{"compound": "substitutional C at one S site next to a vacant S site in the same S plane of freestanding single-layer 2H-MoS₂", "method": "DFT-HSE06", "lowest-energy charge state for a mid-gap Fermi level [e]": 0.00, "most positive stable charge state [e]": 0.00, "lowest stable charge state [e]": -1}
{"compound": "Ti substituting for Hf in free-standing monolayer 1T-HfS₂", "method": "rev-vdW-DF2", "lowest-energy charge state for a mid-gap Fermi level [e]": 0.00}
{"compound": "vacancy of Se in free-standing monolayer WSSe (Janus 2H)", "method": "DFT-HSE06", "lowest-energy charge state for a mid-gap Fermi level [e]": 0.00, "most positive stable charge state [e]": 0.00, "lowest stable charge state [e]": -1}
{"compound": "Ta on W's site beside an adatom of H in free-standing monolayer 2H-WSe2", "method": "rev-vdW-DF2", "lowest-energy charge state for a mid-gap Fermi level [e]": 0.00}
{"compound": "O_i (intralayer) in free-standing monolayer 2H-MoTe₂", "method": "rev-vdW-DF2", "lowest-energy charge state for a mid-gap Fermi level [e]": 0.00}
{"compound": "substitutional N on the Te site in freestanding GaTe monolayer", "method": "DFT-HSE06", "lowest-energy charge state for a mid-gap Fermi level [e]": -1, "most positive stable charge state [e]": 0.00, "lowest stable charge state [e]": -1}
{"compound": "CH-for-Se substitution in a suspended 2H-MoSe₂ monolayer", "method": "rev-vdW-DF2", "lowest-energy charge state for a mid-gap Fermi level [e]": -1}
{"compound": "Mo_S in free-standing monolayer Janus 2H-MoSSe", "method": "rev-vdW-DF2", "lowest-energy charge state for a mid-gap Fermi level [e]": 0.00}
{"compound": "Cl on S's site in free-standing monolayer WS2 (2H) under 2% biaxial compression", "method": "DFT-HSE06", "lowest-energy charge state for a mid-gap Fermi level [e]": 1, "most positive stable charge state [e]": 1, "lowest stable charge state [e]": -1}
{"compound": "C_P point defect in unsupported 1L black phosphorus", "method": "DFT-HSE06", "lowest-energy charge state for a mid-gap Fermi level [e]": 0.00, "most positive stable charge state [e]": 0.00, "lowest stable charge state [e]": -1}
{"compound": "free-standing single layer of 1T-SnSe₂ with one adsorbed tin atom", "method": "r²SCAN+rVV10", "lowest-energy charge state for a mid-gap Fermi level [e]": 1}
{"compound": "Zr on Hf's site in free-standing monolayer 1T-HfSe2", "method": "rev-vdW-DF2", "lowest-energy charge state for a mid-gap Fermi level [e]": 0.00}
{"compound": "C on B's site beside C on N's site in free-standing monolayer h-BN", "method": "r²SCAN+rVV10", "lowest-energy charge state for a mid-gap Fermi level [e]": 0.00}
{"compound": "O2 on Se's site in free-standing monolayer 1T-PtSe2", "method": "r²SCAN+rVV10", "lowest-energy charge state for a mid-gap Fermi level [e]": 0.00}
{"compound": "a vacancy of Si in free-standing monolayer WSi2N4", "method": "dielectric-dependent range-separated hybrid r²SCAN", "remark": "a further charge may be stable", "lowest-energy charge state for a mid-gap Fermi level [e]": -2, "most positive stable charge state [e]": 0.00, "lowest stable charge state [e]": -2}
{"compound": "an adatom of F on free-standing monolayer PdS2 (pentagonal)", "method": "dielectric-dependent range-separated hybrid r²SCAN", "lowest-energy charge state for a mid-gap Fermi level [e]": 0.00, "most positive stable charge state [e]": 1, "lowest stable charge state [e]": -1}